DFT results

We ran r2SCAN on a thin (010)-oriented layer of Hf₂Co₂Zn (about 10 Å thick, orientation given in the ordered crystal's axes, with iron in place of the outermost cobalt) (remark: doubtful) and found that its work function is 4.0 eV.

We ran PBEsol on a neutral Bi antisite on the La site (site 1 of 3) in tetragonal La₇Bi₃N₂ (I4/mmm) (24-atom simulation cell, with respect to the elemental phases) and found that its defect formation energy is 0.4 eV.

When a neutral Ca vacancy in CaLaCo4 (F-43m) (24-atom cell, from the pure elements) is calculated with AM05 (remark: doubtful: it includes the strain energy of another functional's geometry), the defect formation energy is 1.4 eV.

We ran r2SCAN on Sc2PS (Pmmn) and found that its density of states within about 0.4 eV of the Fermi level is 0.359 states/eV per atom.

We ran r2SCAN+SOC on the (100) tetragonal TiTaSb surface (I4/mmm) (4.0 Å thick) and found that its surface energy is 1.7 J/m².

When monoclinic TaPt₂Se₅Te (Cm) is calculated with rev-vdW-DF2, the volume is 22 Å³ per atom.

We ran HSE06 on tetragonal CaCu₄Zn₄ (I4/m) and found that its calculated band gap is 0.0 eV.

We ran r2SCAN on monoclinic Rb₂In₂As₂O (C2/m) and found that its bulk modulus is 29 GPa.